First-principles data

With optB88-vdW, we obtain for MgCdZn$_2$S$_4$ (R3m, no. 160) a theoretical bandgap of 1.59 eV.

Calculations on BaLi$_2$AlS$_4$ (I222, no. 23) with DFT (PBEsol) yield an E$_{form}$ of -1.33 eV atom⁻¹.

Calculations on CuHg$_2$BS$_4$ (I$\bar{4}$, no. 82) (+1.5% uniaxial deformation along [100], cell otherwise fixed) with HSE12s yield a theoretical smallest valence-to-conduction band gap at the same k-point of 1.318 eV.

Calculations on Sn$_2$MoS$_2$Se$_4$ (P$\bar{3}$m1, no. 164) with r2SCAN+rVV10 (remark: doubtful: two programs disagree under rVV10) yield a net spin moment of 0.22 μB/atom.

With DFT (PBEsol), we obtain for Rb$_2$HfBr$_6$ (I4/m, no. 87) a G$_{VRH}$ of 4.62 GPa, a polycrystalline Young's modulus (Hill) of 12.22 GPa, a second-order elastic constant C$_{11}$ of 21.49 GPa, a second-order elastic constant C$_{12}$ of 5.24 GPa and a second-order elastic constant C$_{13}$ of 9.08 GPa.

Calculations on PbSn$_2$ZnTe$_4$ (C2/m, no. 12) with r2SCAN meta-GGA yield a lowest zone-center optical phonon frequency (negative if imaginary) of -65.86 cm^-1.

With PBEsol+SOC, we obtain for CoZrF$_6$ (R$\bar{3}$, no. 148) (remark: doubtful: the run may have ended in a false, metastable or unconverged electronic or spin state) a maximum spin magnetic moment on a single atom of 2.697 μB and a maximum absolute site-resolved orbital moment m$_{orb}$ of 0.349 μB.

With HSE12s, we obtain for MgTiPtZn (F-43m) (remark: without LO-TO splitting) a highest-frequency Γ mode without LO–TO splitting of 301 cm^-1.